mBEEF predicts that trigonal MgPb₂S₃ (P3̄m1) has a formation energy of -0.8 eV/atom.
DFT-r2SCAN gives orthorhombic Zn₂Cu₃Y (Cmmm) a formation energy of -0.3 eV/atom.
DFT-PBEsol gives cubic AlCuCoNb (F4̄3m) a formation energy of -0.3 eV/atom.
DFT-PBEsol predicts that trigonal Al₃CuTi₂ (P3m1) has a formation energy of -0.1 eV/atom.
PET-OMat-S+D3(BJ) (machine-learned potential) predicts that monoclinic As₃PTe₆ (Pm) has a formation energy of 0.0 eV/atom.
optB86b-vdW predicts that Hf2TiZr6Ag3 (Cmmm) (remark: doubtful: it includes the strain energy of another functional's geometry) has a formation energy of -0.1 eV/atom.
LAK predicts that tetragonal AuZr (P4/nmm) has a formation energy of -0.6 eV/atom.
DFT-r2SCAN gives orthorhombic Na₆Fr₂Te₃Se (Fmm2) a formation energy of -1.1 eV/atom.
DFT-r2SCAN predicts that orthorhombic NiIrMnTa (Pmmm) has a formation energy of -0.4 eV/atom.
DFT-HSE06 gives orthorhombic ordered SnS₀.₄Se₀.₆ (Immm) a formation energy of -0.4 eV/atom.
DFT-PBEsol gives cubic GaAuLaBa (F4̄3m) a formation energy of -0.5 eV/atom.
DFT (LDA) gives cubic K₆OTe₂ (Fm3̄m) a formation energy of -1.1 eV/atom.